When the reaction Rh(C2H4)2(Cp)* + O* → Rh(cyclo[CCHCHCHCH])(C2H4)2* + OH* on Rh(211) precovered with 7.9 O per nm² (cell cross-section 1.78 nm^2) is calculated with r2SCAN+rVV10//rev-vdW-DF2 (remark: the same calculation in rev-vdW-DF2 missed its lab check on clean surfaces' barriers; the layer rearranges into a higher form than its reference, and a lower one may exist; an adsorbate's ring lies on the surface, and has nearly left its metal; an adsorbed state may be short-lived; the slab's lower magnetic state isn't used), the activation barrier from the separately adsorbed reactants is 1.27 eV.
We ran r²SCAN on a Ge dangling bond (O_3≡Ge•) near the nitrided GeO₂/Ge(001) interface (5.1 Å into the amorphous GeO2 from interface 1, total charge 0, reaction: Ge• + H2O → Ge-OH + H) (remark: one path at one site in one model; the released atom ends up bonded, not free; only H's modes are counted; not checked against measurements) and found that its zero-point correction to the forward barrier (with hydrogen) is -0.203 eV, its zero-point correction to the forward barrier (with deuterium) is -0.144 eV, its zero-point correction to the reverse barrier (with hydrogen) is -0.071 eV, its zero-point correction to the reverse barrier (with deuterium) is -0.050 eV, its zero-point correction to the reaction energy (with hydrogen) is -0.132 eV and its zero-point correction to the reaction energy (with deuterium) is -0.093 eV.